DFT results

Within r2SCAN+rVV10, amorphous Hf0.71Al0.19Zr0.1O1.25N0.44 (remark: a learned potential made the glass) is found to have a high-frequency dielectric constant ε∞ of 4.95 and a static dielectric constant of 20.1.
amorphous Al2O3-MgO-SrO (23.3 mol% MgO and 10 mol% SrO, balance Al2O3) was studied in r2SCAN+rVV10 (remark: a learned potential made the glass), where its Born effective charge averaged over Al atoms equals 2.67 e, its Born effective charge averaged over Mg atoms equals 2.04 e, its Born effective charge averaged over O atoms equals -1.84 e and its Born effective charge averaged over Sr atoms equals 2.45 e.
amorphous Hf0.53Zr0.47O2 was studied in r2SCAN+rVV10 (remark: a learned potential made the glass), where its mass per unit volume equals 7.594 g/cm³, its Young's modulus equals 143.501 GPa, its average cation coordination equals 6.466, its average bond distance equals 2.113 Å and its formation energy equals -3.696 eV per atom.
amorphous Ge25Sb18Se57 was studied in r2SCAN+rVV10 (remark: a learned potential made the glass; this method failed its lab check; its conductivities tend to be low), where its harmonic (Allen-Feldman) thermal conductivity at 600 K equals 0.166 W/(m·K).